Crystal & Space group & System & Functional & Remark & Result \\
\hline
a-In–Ga–Zn–O with cation ratio In:Ga:Zn = 3:2:1 & - & Ga atom (bonded to 4 O; 3.14 Å from the defect) at an O vacancy (charge 0; the missing O was bonded to 1 In and 2 Ga; nearest metals In at 1.7 Å, Ga at 1.8 Å, Ga at 2.6 Å, Ga at 3.1 Å and In at 3.8 Å) & LAK on r2SCAN geometries & such values missed their lab check; a learned potential made the glass & ⁷¹Ga NMR quadrupolar coupling parameter C_Q 17.2 MHz \\
MgCl$_2$ layer stacked antiparallel on GaS and sliding from the AbbA BaC to the AbbA CbA configuration & - & stacking listed bottom to top, anions in uppercase, layers strained to a common in-plane lattice constant & LDA & not checked against measurements; the LDA lacks long-range dispersion & interlayer binding energy (in AbbA BaC stacking) 7.23 meV/Å² \\
a Ga dangling bond (backed by three N) with added SH near the interface of SiO2 on the polar faces of GaN & - & 0.6 Å into the GaN from interface 1, the Ga face, (0001), of GaN against SiO2 & HSE06 & one site in one model; the passivant also bonds to other atoms; its depth differs with its charge & net spin magnetic moment in charge state +1 1 μ_B; Hirshfeld spin population of the most spin-polarized atom, S, charge state +1 0.43 μ_B \\
an O vacancy near the interface of Al2O3 on Si(001) & - & 0.5 Å into the amorphous Al2O3 from interface 2, the lower (001) face of Si against Al2O3, at a site bonded to 1 Al + 1 Si & TASK & one site in one model; one charge is only metastable; includes a wider rearrangement of the stack; not converged with the cell's size; a lower structure may be missing; the same calculation in HSE06 missed its lab check & (+2/0) charge transition level above the Si VBM -0.71 eV \\
4H-SiC & P63mc & S on C's site next to a vacancy of Si, in its lowest form at each charge & DD-r2SCAN & the spin is unsure; not checked against measurements & defect relaxation volume for q = 0 7.7 Å3; slope of the defect formation energy versus biaxial strain in the (001) plane (tensile positive) for charge state 0 -225 meV/%; strain coefficient of the formation energy for uniaxial stress along [100], tension positive, charge state q = 0 -90 meV/% \\
parallel bilayer of H-WTe2 on HfS2 sliding from AbC AbA to AbC BcB stacking & - & stacking listed bottom to top, anions in uppercase, layers strained to a common in-plane lattice constant & optB86b-vdW & not checked against measurements; rough, as the gap is nearly or fully closed; sensitive to the choice of valence shells & interlayer binding energy (in AbC AbA stacking) 24.08 meV/Å²; sliding barrier (out of AbC AbA stacking) 21.15 meV per unit cell; sliding barrier per area (out of AbC AbA stacking) 1.919 meV/Å²; sliding barrier (out of AbC BcB stacking) 10.88 meV per unit cell; peak interlayer shear stress (out of AbC AbA stacking) 439 MPa \\
amorphous InGaZnO$_4$ with 6.9 OH groups/nm² & - & F atom (in F4HMoO; bonded to Mo; accepting an H bond from O; one of 4 alike) of the adsorbed product of the step O-MoF5* + H2O → O-MoF4(OH)* + HF (earlier: MoF6 binds at O-H and loses F as HF), coverage = 0.86/nm2 & HSE06 ΔSCF on r2SCAN+rVV10 geometries & not checked against measurements; one small patch, and a learned potential made the glass; the surface is metastable, as it has a lower form; the product may have lower forms & chemical shift ΔE$_b$ of the fluorine 1s binding energy relative to fluorine bonded to molybdenum in MoF$_6$ vapour -3.65 eV \\
near-interfacial V_O defect containing 2 added H atoms, a-Al$_2$O$_3$ on a-SiO$_2$ & - & 0.5 Å from interface 1 on the amorphous SiO$_2$ side & r²SCAN & one site in one model; the passivant doesn't stay bonded at the defect; includes a wider rearrangement of the stack; an unsure charge correction; the same calculation in HSE06 missed its lab check & +4/+2 CTL referenced to the VBM of amorphous Al$_2$O$_3$ 0.76 eV \\
Si dangling bond (backed by two Si and one O) with Sb in place of the Si near the interface of SiO2 on Si0.75Ge0.25(001) strained to Si & - & Si$_{0.75}$Ge$_{0.25}$ side of interface 2, d = 0.8 Å & HISS & one site in one model; not checked against measurements & passivation reaction energy (negative if exothermic) exchanging atoms with rhombohedral Sb and Si (Fermi level at mid-gap of Si0.75Ge0.25) 0.40 eV \\
clean α-Al$_2$O$_3$(0001) & - & I atom (bonded to Ti, and to Al of the surface; I-Ti 2.88 Å, I-surface Al 2.61 Å) of intact adsorbed TiI4, coverage = 0.73/nm2 & r2SCAN on r2SCAN+rVV10 geometries & partly dissociated, with a bond stretched by over 18%; at best metastable, as a reacted form is lower & Bader charge on I in the ground state -0.61 e; QTAIM charge of I in the presence of the core hole, including the hole's charge 0.04 e; core-hole-induced increase in the adsorbate's Bader electron count (overestimates CT) 0.22 \\
Sn at the coincidence interface of Ru(0001) with N-terminated WC-type TaN(0001) & - & one solute atom per 1.01 nm², matched at 16:13 surface cells, rotated by 13.9°, TaN strained by 2.2% and 2.2% & r²SCAN & not checked against measurements; an idealized interface, with no sites tried inside the TaN; the fracture surfaces are metastable & solute segregation energy to the free TaN fracture surface relative to a substitutional site in bulk Ru (negative if bound) -2.10 eV \\
rutile SnO2 & P42/mnm & Ag on Sn's site, net spin 1 μB at charge 0 and 2 μB at charge -1 & HISS + one-dimensional multiphonon theory with HSE06 coupling & from an extrapolated curve; other routes probably dominate; such values missed their lab check badly, and real capture can be far faster & hole capture cross section by direct multiphonon emission at 300 K for the defect in charge state -1 2.2e-20 cm² \\
Si$_2$N$_2$O & Cmc2$_1$ & boron on the silicon site next to nitrogen on the oxygen site (B$_\text{Si}$–N$_\text{O}$), charge 0, spin 1, about C1 symmetry, nucleus: N with 1 B at 1.56 Å and 2 Si at 1.72 Å, 2.47 Å from the atom with the most spin & PBEsol on HSE06 geometries & - & isotropic ¹⁴N hfcc 5.45 MHz; ¹⁴N dipolar HFCC A$_{dip}$ (A∥ = A$_{iso}$ + 2A_dip) 3.05 MHz; ¹⁴N quadrupole coupling constant e²qQ/h -1.73 MHz; ∫(ρ↑ − ρ↓) dV over the atom's Voronoi cell 0.120 electrons \\
RhCl3 adsorbed on Rh(100) & - & - & r2SCAN+rVV10//rev-vdW-DF2 & the same calculation in rev-vdW-DF2 missed its lab check on binding energies; a pose with a barely broken bond is lower; some starts fell apart, so it may be short-lived & harmonic Gibbs free energy of adsorption at 10 Pa and 200 °C -4.13 eV; harmonic Gibbs free energy of adsorption at 10 Pa and 300 °C -3.84 eV; harmonic Gibbs free energy of adsorption at 10 Pa and 400 °C -3.54 eV \\
transfer of CH$_3$CH(CH$_3$)NCHCHNC(CH$_3$)CH$_3$ from adsorbed Ni(CH$_3$CH(CH$_3$)NCHCHNC(CH$_3$)CH$_3$) onto the Al-terminated Ni$_2$Al$_3$(10-11) surface leaving Ni as an adatom & - & - & harmonic transition-state theory on rev-vdW-DF2 & this method missed its lab check on barriers & log₁₀ of the forward rate constant k$_f$ (s⁻¹) at 200 °C 7.4; log₁₀ of the forward rate constant k$_f$ (s⁻¹) at 300 °C 8.3; log₁₀ of the forward rate constant k$_f$ (s⁻¹) at 400 °C 9.0; 300 °C reverse rate constant per site at unit coverages, log10(k/s⁻¹) 4.4 \\
HfZrO$_4$ & Pc & nitrogen on the oxygen site next to tungsten on the hafnium site (N$_\text{O}$–W$_\text{Hf}$), polar orthorhombic phase, Hf and Zr in alternate (001) planes, charge -1, spin 1, on the O site with 2 Hf and 2 Zr at a mean 2.19 Å, about C1 symmetry, nucleus: Zr with 6 O at 2.11 to 2.33 Å and 1 N at 2.18 Å, 3.35 Å from the atom with the most spin & PBEsol on HSE06 geometries & hardly checked against measurements for such a metal; the isotropic part is numerically unsure by about 3 MHz; the isotropic part lacks core polarization & isotropic ⁹¹Zr HFCC -8.16 MHz \\
the reaction (CH3)2NNH2* → N(CH3)2* + NH2* on Ru(0001) precovered with 1.9 chd per nm² & - & 1.59 nm² cell, chd: 1,3-cyclohexadiene & harmonic transition-state theory on optB88-vdW//rev-vdW-DF2 & the same calculation in rev-vdW-DF2 missed its lab check on clean surfaces' barriers; any barrier to entering the layer is left out; may be too fast, as any rise to the separated fragments isn't counted & log10 of the probability of reaction per impinging gas molecule at 300 °C, provided the layer does not block it 0.0 \\
indium gallium oxide (amorphous, 1 In per 5 Ga) & - & Ga atom (bonded to 5 O at 1.87 to 2.08 Å), quenched sample no. 8, free of defects & LAK on r2SCAN geometries & such values missed their lab check; a learned potential made the glass & ⁷¹Ga NMR quadrupolar coupling parameter C_Q -8.2 MHz \\
indium zinc oxide (amorphous, 1 In per 2 Zn) & - & O atom (bonded to 2 In and 1 Zn; to 3 In and 1 Zn without the defect; 3.19 Å from the defect) at an O vacancy holding one H (charge -1; as H on metal; the missing O was bonded to 4 Zn; nearest metals Zn at 1.6 Å, Zn at 1.6 Å, Zn at 1.8 Å, Zn at 2.1 Å and Zn at 3.3 Å) & r²SCAN & not checked against measurements; a learned potential made the glass; it may ionize in a larger cell; metals trap two of the electrons, and in HSE06 such forms are almost never as stable as charge +1; without the cell's charged background, about 0.2 eV higher per unit of positive charge; with the core hole its sign may differ & initial-state O 1s core-level shift (CLS) from the mean O binding energy in the defect-free film 0.23 eV; O 1s binding energy shift without final-state effects, relative to the same atom in the absence of the defect -0.08 eV \\
one Cr atom on free-standing pristine graphene, at 4% biaxial tension & - & - & r2SCAN+rVV10 & not checked against measurements; assumes that the spin changes freely & trans-sheet penetration energy barrier measured from the deepest adsorption or binding site 6.19 eV \\
N$_2$ on Ir(111) with 1.9 preadsorbed MeCp ligands per nm² & - & surface cell area 1.61 nm² & rev-vdW-DF2 & this method missed its lab check on clean surfaces; the clean surface's cell may differ in width & E$_{ads}$ − E$_{ads}$(clean surface), positive if weaker 0.06 eV \\
thermal ALD of MoSi2 on Si-terminated hexagonal MoSi2(10-11) from Mo((CH3)3CN)2(N(CH3)2)2, then Si2Cl6, then H2 & - & doses: 10 Pa for 2 s then 100 Pa for 10 s then 100 Pa for 10 s, with 5 s purges & a mean-field microkinetic model on rev-vdW-DF2 (worse than guessing on published processes) & this model missed its lab check; growth from the precursor alone may be false; the model has no sink for the precursor's carbon, so any that stays limits growth; some by-products' volatility is assumed; saturation is unsure, as dense layers rebuild the surface; no growth of MoSi2, with solid C favoured; that may be false, as this functional puts deposition too far uphill & net growth per cycle (GPC) of Mo at 200 °C 0.039 atoms/nm²; net growth per cycle (GPC) of Si at 200 °C 0.00 atoms/nm² \\
Nb_6/Si(100)-p(2×2), clean, asymmetric dimers & - & most stable cluster geometry obtained, surface reaction not included & PBEsol & the same calculation in r2SCAN+rVV10 missed its lab check; an atom lies within the surface; rests on an intact structure that is metastable against reacting with the surface; the flat form isn't level & energy per metal atom referenced to the bulk phase of the metal 0.58 eV; energy to split into supported clusters of 4 and 2 atoms 1.29 eV \\
zincite (ZnO) & - & silver on the zinc site next to the zinc vacancy (Ag$_\text{Zn}$–V$_\text{Zn}$), charge state -1 & r²SCAN & - & Bader charge of one O atom 1.8 Å from the defect center -1.04 e; average net Bader charge of 2 oxygen atoms at a distance of 2.3 Å from the defect centre -1.21 e; Bader charge of one O atom 2.5 Å from the defect center -1.14 e; average net Bader charge of 2 zinc atoms at a distance of 2.8 Å from the defect centre 1.26 e; partial charge q from Bader analysis of one O atom 3.3 Å away from the defect center, the lower in signed value of 2 types there -1.24 e; 2-atom average QTAIM charge for the higher-valued of 2 kinds of O site 3.3 Å from the defect centre -1.18 e \\